Computed values

When SrCu2SiAs [I4mm] is calculated with optB88-vdW, the mean atomic volume is 18.6 Å³ per atom.
We ran r2SCAN+D3(BJ) on 4H-tin disulfide [P63mc] and found that its mean atomic volume is 23.0 Å³ per atom.
We ran HSE on Ga5Si [P-62m] and found that its mean atomic volume is 17.8 Å³ per atom.
When KNa2CuO2 [I4/mmm] is calculated with SevenNet-l3i5 (machine-learned potential), the mean atomic volume is 17.2 Å³ per atom.
We ran r²SCAN on V4SiC2P [P-6m2] and found that its mean atomic volume is 11.1 Å³ per atom.
When KNa2BN2 [I4/mmm] is calculated with rev-vdW-DF2, the mean atomic volume is 15.2 Å³ per atom.
We ran rev-vdW-DF2 on Cs5H3F2 [C2/m] and found that its mean atomic volume is 30.0 Å³ per atom.
We ran vdW-DF on TiAgCu4 [F-43m] and found that its mean atomic volume is 14.3 Å³ per atom.
When Pt5Se6Te4 [P3m1] (+1.5% uniaxial strain along [11-20]) is calculated with r2SCAN+D3(BJ), the mean atomic volume is 22.1 Å³ per atom.
When TaGeSi [I4mm] is calculated with GGA-PBEsol, the mean atomic volume is 15.1 Å³ per atom.
We ran HSE on Pb2Sn3HgSe6 [Cm] and found that its mean atomic volume is 28.8 Å³ per atom.
We ran r²SCAN on TiTaCu [P4/nmm] and found that its mean atomic volume is 15.5 Å³ per atom.